DFT results

| Formula | Space group | System | Theory | Remark | Result |
|---|---|---|---|---|---|
| WB (tungsten monoboride) | C2/c | Cl dopant on a B site, 1 in 14 | HSE06 hybrid DFT | - | density of states within about 0.4 eV of the Fermi energy 0.282 states/eV per atom |
| BeAg2SnSe4 | I-4 | - | HSE06 hybrid DFT | - | calculated Eg 1.42 eV |
| BaNpP2O8 | C2/c | neutral vacant O site (site 4 of 4), 48-atom cell, from the pure elements | MACE-MPA-0+D3(BJ) (machine-learned potential) | - | formation energy 4.83 eV |
| Ti3Ni2Si3 | Cmcm | - | GGA-PBEsol | - | density of states within about 0.4 eV of the Fermi energy 0.656 states/eV per atom |
| YZnGeN3 | Cc | In dopant on a Ge site, 1 in 6 | GGA-PBEsol | - | total spin moment ms of the cell 0.992 Bohr magnetons; highest spin moment of any atom 0.239 Bohr magnetons |
| SrAlVO5 | C2/c | neutral vacant O site (4-fold site), 32-atom cell | r2SCAN meta-GGA | doubtful: the result may have an error that comes from the set-up or the analysis | average outward breathing displacement of the defect's nearest neighbours 0.195 Å |
| (10-10)-oriented Sn2NiF6 surface | P-3 | 15.2 Å film | HSE06 hybrid DFT | - | valence band maximum below the vacuum level 7.08 eV |
| ordered Zr0.5Ti0.5TaSi4 | Pmm2 | Mn dopant on a Ti site, 1 in 4 | GGA-PBEsol | - | energy of substitution 1.94 eV |
| (11-20)-oriented Co6PdNi surface | P3m1 | 3.8 Å film | GGA-PBEsol | - | surface energy σ 2.66 J m⁻² |
| fluorite-type cobalt disilicide | - | Re dopant on a Si site, 1 in 16 | r2SCAN+SOC | - | density of states within about 0.4 eV of the Fermi energy 0.296 states/eV per atom |
| Zn2SiO4 | P-3m1 | N substituting for O (4-fold site), 6.25% N | DFT-LDA | - | total spin moment ms of the cell 1 Bohr magnetons; highest spin moment of any atom 0.515 Bohr magnetons |
| KCN (potassium cyanide) | Cc | (010) surface plane, 4.4 Å film | GGA-PBEsol | - | mean nearest-neighbour (NN) spacing 1.676 Å; separation of the film's two opposite outermost atomic planes 2.351 Å; smallest interatomic separation 1.174 Å |
| Sc4C3 | I-43d | Fe substituting for Sc, 1 in 16 | PBEsol+DMFT | - | max. long-lived d moment (PM state) 3.423 Bohr magnetons; highest instantaneous on-site magnetic moment of the d electrons 3.613 Bohr magnetons |
| Fe7InCN | F-43m | - | SevenNet-l3i5 (machine-learned potential) | - | E_f 0.00 eV atom⁻¹ |
| ordered Ga0.75Al0.25As0.5Sb0.5 | Amm2 | Ge dopant on an As site (next to 2 Al and 2 Ga), 25% Ge | r2SCAN+D3(BJ)-ATM | - | calculated energy gap between occupied and unoccupied states 0.000 eV |
| (010)-oriented InSb3Se6 surface | P2_1/m | 6.1 Å film | GGA-PBEsol | - | EA 4.44 eV |
| InSb2Te4 | - | neutral Te on the In site in a sheet, 28-atom cell | sX-LDA | - | density of states within about 0.4 eV of the Fermi energy 0.331 states/eV per atom |
| Y3Sc3In2N8 | Pm | Ge dopant on an In site (site 1 of 2), 1 in 4 | r2SCAN meta-GGA | - | total spin moment ms of the cell 0.921 Bohr magnetons; highest spin moment of any atom 0.178 Bohr magnetons |
| HfAu4Ga | Cmmm | (100) surface, 7.3 Å film | r2SCAN+SOC | - | density of states within about 0.2 eV of the Fermi energy 0.440 states/eV per atom |
| LaPdZnGe2 | I-4m2 | (100) surface, 6.3 Å film | GGA-PBEsol | doubtful: the cell's symmetry or starting geometry may have kept it from a lower structure | density of states within about 0.2 eV of the Fermi energy 0.614 states/eV per atom |
| (110)-oriented HfTi2AlN surface | Cmcm | 8.9 Å film | r2SCAN meta-GGA | - | density of states within about 0.2 eV of the Fermi energy 0.840 states/eV per atom |
| Ag3PSe4 | Pmn2_1 | Cr dopant on a P site, 1 in 4 | r2SCAN+rVV10 | doubtful: it includes the strain energy of another functional's geometry | energy of substitution -0.24 eV |
| (001)-oriented Ta2WC3 surface | I4/mmm | 13.2 Å film | r2SCAN meta-GGA | - | work function Φ 3.81 eV |
| (010)-oriented Cd2HgSe2Te surface | Cm | 8.8 Å film | HSE06 hybrid DFT | - | surface energy σ 0.21 J m⁻² |